First-principles data

PBEsol predicts that an atomically thin sheet of NbReS4 has an IP of 5.82 eV.
LDA predicts that a sheet of Ge2SSe (+2% biaxial strain in its plane) has an IP of 4.83 eV.
PBEsol predicts that an atomically thin sheet of KI (lattice fixed to that of TlI) has an IP of 5.83 eV.
PBE0@PBE predicts that a sheet of MoSSe (remark: doubtful) has an IP of 6.56 eV.
PBE predicts that an atomically thin sheet of MgO has an IP of 4.76 eV.
PBE predicts that a sheet of WS2 (+2% biaxial strain in its plane) has an IP of 5.56 eV.
PBE gives an atomically thin sheet of InGaSe2 (-1.5% in-plane biaxial strain) (remark: doubtful) an IP of 6.05 eV.
PBE predicts that an atomically thin sheet of MoS2 (lattice fixed to that of MoSe2) has an IP of 5.70 eV.